DFT results

optB88-vdW predicts that chalcopyrite ZnSiSb$_2$ has a ΔH$_f$ of 0.0 eV atom⁻¹.
PBEsol gives As1 Ba1 Ru1 [P4/nmm] a ΔH$_f$ of -0.7 eV atom⁻¹.
PET-MAD-S 1.6 (machine-learned potential) predicts that Au1 N1 Pd1 Sr2 [P4/mmm] has a ΔH$_f$ of -0.5 eV atom⁻¹.
LAK predicts that AuRhCu2 [P4/mmm] has a ΔH$_f$ of 0.0 eV atom⁻¹.